Simulation summary

Within RPBE//r²SCAN+rVV10, initially bare α-MoO3(010), after replacing 0.8 O per nm² by S (A = 1.29 nm² per surface cell) (remark: the slab may be too thin) is found to have a vacuum-level shift ΔE_vac from the unmodified surface, with the slab-interior potential as reference of -0.18 eV.

Within PBEsol on r²SCAN+rVV10 geometries, an M-phase (P21/c) HfO₂ (1̄11) film with 6 layers of metal ions and vacuum on both sides (clean surfaces, 2 Dy substituting for Hf and 1 O vacancy per 44 Å² cell, dopants in the subsurface (second) cation layer) (remark: the same calculation in r2SCAN+rVV10 missed its lab check; includes a move of the O vacancy to the surface) is found to have a Dy segregation energy relative to the film center, negative when favorable of -0.488 eV per Dy.

an O vacancy near the interface of Hf0.5Zr0.5O2/SiO2 on Si(001) (3.6 Å into the amorphous Hf0.5Zr0.5O2 from interface 2, the first interface of SiO2 with Hf0.5Zr0.5O2, at a site bonded to 1 Hf + 3 Zr) was studied in r²SCAN (remark: one site in one model; shallow levels aren't counted; the defect moves or rebonds away from this site; a lower structure may be missing), where its stable defect charge state q from VBM to CBM of Si equals 2 e.

Within RPBE//rev-vdW-DF2, Al(CH₃)F adsorbed on the Rh(100) surface (remark: the same calculation in rev-vdW-DF2 missed its lab check) is found to have a formation energy relative to Al(s), CH₄(g), HF(g) and H₂(g) of -1.70 eV.

Within RPBE at r²SCAN's lattice, the Zr_Hf-N_O complex in ferroelectric orthorhombic hafnium dioxide (q = +1, 3-coordinate O site, point group C1) (remark: the structure may be metastable in r2SCAN) is found to have a nitrogen–oxygen bond distance in the defect center of 1.551 angstrom.

Within HSE06, the V_O-As_Ge complex in rutile germanium oxide (P4₂/mnm) (charge 0, spin 1/2, about Cs symmetry, nucleus: O with 2 Ge at 1.82 to 1.86 Å and 1 As at 1.99 Å, 4.59 Å from the atom with the most spin) (remark: this charge is never the stable one) is found to have a p contribution to the site's PAW-sphere spin magnetisation of 0.032 electrons.

The etch step *Al + *NH + HCl(g) + H2O(g) → *Al-Cl + *NH-H + H2O(g) (HCl splitting its H-Cl bond over Al and NH, with H2O as the proton's relay) on OH/H-terminated AlN(101̄0) (one OH per surface Al, one H per surface N) (0.93 nm² slab model) was studied in RPBE//r²SCAN+rVV10 (remark: not checked against measurements; a better way to the gas may need less; the surface is metastable, as it has a lower form), where its desorption energy of the gas-phase product equals 0.04 eV.

Within HSE06, the Oᵢ-Oᵢ complex in indium gallium zinc oxide (P2/m) (cation-ordered cell, M = 1 μB at charge +1, M = 0 μB at charge 0) (remark: one charge is never the lowest (negative U); the pair isn't bound at some charges; such energies were too low in their lab check) is found to have a vertical emission energy for radiative electron capture at charge state +1 of 0.52 eV and a vertical hole photoionization energy of the defect in charge state +1 of 2.50 eV.

Within HSE06, the V_In-N_O complex in bixbyite indium sesquioxide (Ia3̄) (In sublattice position coordinated by 6 O atoms, mean separation 2.19 Å, total spin magnetization 1 μB (charge state +1), 2 μB (charge state 0), metastable state of the +1 defect) (remark: one charge is never the lowest (negative U); the host also self-traps holes; such energies were too low in their lab check) is found to have an Eem^vert (h⁺ capture, initial q = 0) of 0.47 eV.

an O vacancy near the interface of amorphous La2O3 on amorphous HfO2 (0.5 Å into the amorphous La2O3 from interface 1, total charge +2, reaction: among the atoms of H in the O vacancy + H on a nearby anion, a step that breaks La-O, La-O, La-O, La-O, La-H, Hf-O, Hf-H and O-H and forms La-H, La-O, La-O, La-O, La-H, La-H, O-H, Hf-O and Hf-H) was studied in r²SCAN (remark: one path at one site in one model; a more direct path may be much lower; may include a change elsewhere in the stack; the reactants have a lower arrangement; not checked against measurements), where its forward activation energy equals 0.87 eV.

Ge on Zr's site next to N on O's site in monoclinic ZrO2 (P21/c) (charge +3, on the O site with 3 Zr at 2.05 to 2.16 Å, atom: Ge with 4 O at 1.82 to 1.90 Å and 1 N at 1.89 Å, part of the defect) was studied in PBEsol ΔSCF on r²SCAN geometries (remark: such values missed their lab check), where its Ge 2p core-level binding energy shift relative to substitutional Ge on the Zr site in charge state 0 equals 0.66 eV.

The S_Si-In_Si complex in elemental silicon (total magnetization (μB): 0 for q = +1, 1 for q = 0) was studied in DD-r²SCAN (remark: such values missed their lab check), where its emission bandwidth at 0 K for electron capture by a center of charge +1 equals 0.07 eV and its emission linewidth at 0 K for hole capture by the 0 charge state equals 0.08 eV.

Within harmonic transition-state theory on RPBE//rev-vdW-DF2, the decomposition of Ni(CH₂CHCH₂)₂* to Ni(CH₂CHCH₂)* + CH₂CHCH₂* on N(CH₃)₂-covered Ni/Si-terminated NiSi(111) at 2.6 N(CH₃)₂/nm² (lateral cell area: 1.16 nm²) (remark: the layer rearranges into a higher form than its reference, and a lower one may exist; no saddle was found on the path; may be too fast, as any rise to the separated fragments isn't counted; the reactant is unbound in this method, so this means little) is found to have a log10 kf(200 °C) in s⁻¹ of 8.3, a log10 kf(300 °C) in s⁻¹ of 9.1 and a log10 kf(400 °C) in s⁻¹ of 9.7.

Within transition-state theory with Eckart tunneling on r²SCAN-D4//ωB97X-D3(BJ), the protonolysis reaction Sn(CH₃)(OH)₃(g) + H₂O(g) → Sn(OH)₄(g) + CH₄(g) (remark: the same calculation in ωB97M-V missed its lab check on rates) is found to have a log10 k at 100 °C (high-pressure limit, k in cm³ molecule⁻¹ s⁻¹) of -28.6, a log10 k at 200 °C (high-pressure limit, k in cm³ molecule⁻¹ s⁻¹) of -25.7, a log10 k at 300 °C (high-pressure limit, k in cm³ molecule⁻¹ s⁻¹) of -23.7 and a log10 k at 400 °C (high-pressure limit, k in cm³ molecule⁻¹ s⁻¹) of -22.2.

the protonolysis reaction Ta(NH₂)I₄(g) + NH₃(g) → Ta(NH₂)₂I₃(g) + HI(g) was studied in transition-state theory with Eckart tunneling on PBE0-D3(BJ)//ωB97X-D3(BJ) (remark: the same calculation in ωB97M-V missed its lab check on rates), where its log10 k at 100 °C (high-pressure limit, k in cm³ molecule⁻¹ s⁻¹) equals -15.5, its log10 k at 200 °C (high-pressure limit, k in cm³ molecule⁻¹ s⁻¹) equals -15.1, its log10 k at 300 °C (high-pressure limit, k in cm³ molecule⁻¹ s⁻¹) equals -14.8 and its log10 k at 400 °C (high-pressure limit, k in cm³ molecule⁻¹ s⁻¹) equals -14.5.

S on N's site with added H near the interface of Si3N4 on the polar faces of GaN (depth 3.9 Å in the GaN, Ga-polar (0001) face against Si₃N₄, interface 1) was studied in HSE06 (remark: one site in one model; this method missed its lab check), where its isotropic 69Ga hyperfine splitting constant of the atom bearing the most spin density, in the +1 charge state equals 1862.6 MHz.

SiH₃SiH* → SiH₃* + SiH* on HfSi(210) (Si-term., b < c < a) was studied in RPBE//rev-vdW-DF2 (remark: an adsorbate has partly split), where its activation energy from the adsorbed reactant equals 0.72 eV.

Within DD-r²SCAN, the point defect Sb_Y in bixbyite yttrium(III) oxide (6-coordinate Y site, mean Y–O bond length 2.28 Å, spin-only moments 1 μB (charge -1) and 0 μB (charge -2)) (remark: one charge is never the lowest (negative U); the host also self-traps holes; such values missed their lab check) is found to have an Eem^vert (h⁺ capture, initial q = -2) of 3.86 eV and a vertical hole photoionization energy of the defect in charge state -1 of 6.15 eV.

A Re atom occupying a Sn lattice site in rutile SnO2 (P4_2/mnm) (total magnetization (μB): 0 for q = +3, 1 for q = +2) was studied in DD-r²SCAN, where its ΔQ in the one-dimensional configuration coordinate diagram (+3/+2) equals 2.29 amu^½ Å and its max. atomic displacement, +3/+2 equals 0.11 angstrom.

Within r²SCAN, a Zn atom (bonded to 3 O; to 4 O without the defect; 1.58 Å from the defect) at an O vacancy (charge 0; the missing O was bonded to 1 In and 3 Zn; nearest metals Zn at 1.5 Å, Zn at 1.6 Å, Zn at 1.6 Å, In at 2.4 Å and Zn at 3.6 Å) in amorphous 1:1:4 indium-gallium-zinc oxide (remark: such values missed their lab check; a learned potential made the glass) is found to have a C_Q(⁶⁷Zn) of -15.9 MHz and an electric field gradient asymmetry parameter of 0.18.

Within r²SCAN, boron trapped by the silicon vacancy in pentatitanium trisilicide (P6₃/mcm) (boron with 9 Ti in its first coordination shell) is found to have a net Bader charge of boron of -1.96 e and a V_Bader(B) of 17.1 Å^3.

Within rev-vdW-DF2, Ir in place of one Co atom 4.1 Å below the Al/Co-terminated CoAl(110) surface is found to have a vertical position of Ir above the clean surface's outermost atoms of -4.11 angstrom, a Δr(Ir) relative to the lattice site of 0.03 angstrom, an Ir–Al nearest-neighbour distance of 2.51 angstrom, an Ir–Co nearest-neighbour distance of 2.84 angstrom, a Bader effective charge of Ir of -3.04 e and a Δr_max (host atoms) of 0.09 angstrom.

the reaction Ir(hfac)(CO)2* → Ir(hfac)(CO)* + CO* on Ir(100) (hfac: hexafluoroacetylacetonate) was studied in r²SCAN+rVV10//rev-vdW-DF2 (remark: the same calculation in rev-vdW-DF2 missed its lab check; the barrier may be too low, as DFT didn't follow the whole path; it probably has a faster way to split), where its activation energy from the adsorbed reactant equals 0.11 eV and its ETS relative to the gas-phase reactant equals -4.13 eV.

gaseous MoCl4(hmds) (name: (bis(trimethylsilyl)amido)tetrachloromolybdenum) was studied in ωB97M-V//ωB97X-D3(BJ) (remark: not checked against measurements), where its EA_ad equals 3.51 eV.

heavily Ge-doped γ-InSe (R3m), [Ge] = 5.3×10²⁰ cm⁻³ (3.12% of In sites) (bulk, supercell with neutral dopants, site next to 3 Se and 1 In in the upper (+z) half-layer, fixed undoped r2SCAN+rVV10 lattice, Wyckoff site symmetry 3m, spin-orbit coupling omitted) was studied in TASK on r²SCAN+rVV10 geometries (remark: not checked against measurements; another form is close in energy, and other methods may prefer it), where its doped-to-undoped conduction band velocity ratio at the filling level for one electron per dopant, corrected for supercell band folding equals 0.95, its spectral weight retained by the unfolded CB at the energy that one electron per dopant would fill it to equals 96 %, its contribution of germanium orbitals to the conduction band at the hypothetical Fermi surface for one electron per dopant equals 2.4 % and its wavefunction weight of the undoped conduction band on the replaced atom, at the nominal Fermi level for one electron per impurity atom equals 1.2 %.

Within r²SCAN, Se substituting for P at the In core of a 30° Shockley partial in indium monophosphide (F4̄3m) (Burgers vector 1/6⟨112⟩, line along ⟨110⟩, glide plane (111), core structure: glide set, with its core atoms paired along the line, one defect per 16.7 Å of line) (remark: this method missed its lab check in Si; includes the potential of a charged line, which depends on the cell) is found to have a binding energy to the dislocation (positive = attractive) at a Fermi level 0.56 eV above the VBM of 0.29 eV and a binding energy to the dislocation (positive = attractive) at a Fermi level 1.01 eV above the VBM of 0.29 eV.

Within r²SCAN+rVV10, the etch step (*Ge)2(*GeH)Ge(NH2) + H2O(g) → (*Ge)2Ge(NH2)(OH) + *GeH2 (H2O breaking the Ge-Ge dimer bond) on H-Ge(100) surface (2×1, 1 H on each dimer atom) (1.28 nm² slab model) (remark: so low a frequency is only rough) is found to have a lower bound on the imaginary frequency of the transition state of 128 1/cm.

A Zn atom (bonded to 4 O; 3.23 Å from the defect) at an O vacancy (charge +2; the missing O was bonded to 2 Ga and 2 Zn; nearest metals Ga at 2.1 Å, Zn at 2.2 Å, Zn at 2.4 Å, Ga at 2.4 Å and Zn at 3.2 Å) in amorphous 2:1:3 indium-gallium-zinc oxide was studied in r²SCAN (remark: not checked against measurements; a learned potential made the glass; without the cell's charged background, about 0.2 eV higher per unit of positive charge; with the core hole its sign may differ), where its Zn 1s binding energy shift in the initial-state approximation, relative to the Zn mean in the pristine film equals 0.40 eV and its Zn 1s binding energy shift in the initial-state approximation, relative to the same atom without the defect equals 0.31 eV.

An O atom (of a hydroxyl; neighbours In at 2.19 Å (which has 6 O), In at 2.24 Å (6 O), In at 2.48 Å (6 O); H at 0.979 Å; 0.98 Å from the defect) at interstitial H (charge +1; as a hydroxyl; nearest metals In at 2.5 Å, In at 2.7 Å, In at 2.9 Å, In at 3.0 Å and In at 3.1 Å) in amorphous In-Ga oxide (In:Ga = 3:1) (1 eV broadening, energy scale calibrated to ZnO's measured peak) was studied in r²SCAN with half a core hole (remark: such values missed their lab check; a learned potential made the glass), where its photon energy at which the O K-edge absorption cross section first reaches 0.25 Mb equals 533.00 eV, its normalized first moment of the O K-edge XAS spectrum over 528–548 eV equals 539.72 eV, its energy position of peak 1 of 3 in the O K-edge X-ray absorption near-edge structure equals 534.9 eV, its energy of the 2nd of 3 peaks in the O K-edge XANES equals 537.0 eV and its energy position of peak 3 of 3 in the O K-edge absorption spectrum equals 540.1 eV.

A gain peak (mostly the symmetric C-H stretch of CH3 bonded to Si) in the infrared difference spectrum (after less before, reacting groups only, field normal to the surface, 20 cm-1 line width) of the step SiHMe3 → SiMe3* + H* on bare (0001)-oriented Ru (A_cell = 1.0 nm²) was studied in r²SCAN+rVV10 (remark: not checked against measurements; the product may have lower forms), where its IR intensity gain per cell, expressed as a single line of equal peak height equals 9.0 km/mol.

rutile TiO₂ with 1 Ti replaced by Sc and 1 interstitial lithium in a supercell of 16 formula units (lowest in energy of the configurations sampled, zero-stress P1 structure, undistorted rutile axes a ≤ b, monodomain at 0 K with strain held fixed) was studied in r²SCAN+rVV10 with PBEsol's Born charges and ε∞ (remark: this method missed its lab check; the rutile cell can't hold a distortion that may lower it; undoped rutile TiO2 comes out much too soft), where its minimum eigenvalue of the total (electronic + ionic) dielectric tensor equals 127, its intermediate principal value of the static permittivity tensor equals 156 and its static dielectric constant εs (largest principal component) equals 205.

An unsupported (001) film with a thickness of 1.34 nm, made of Cu₃Al (Pmmn) (with b longer than a, 12 atomic layers, Al/Cu-terminated top and bottom, cleaved 0.77 Å above the next Cu layer) was studied in r²SCAN, where its DOS at EF equals 0.265 states/(eV atom).